formula  symmetry  method  theoretical least direct gap [eV]
TiV2O4  Cmmm  HSE06  1.38
Na2BrCl  P4/mmm, No. 123  HSE06  5.88